With GGA-PBE, we obtain for InS in Fm-3m a density of electronic states g(E) within roughly 0.2 eV on either side of the Fermi level of 0.511 states/eV per atom and an average Fermi velocity of 7.443 10⁵ m/s.

Calculations on monoclinic Pt2GeSi in P21/m (in the Ni2GeSi lattice) with GGA-PBE yield a density of electronic states g(E) within roughly 0.2 eV on either side of the Fermi level of 0.202 states/eV per atom.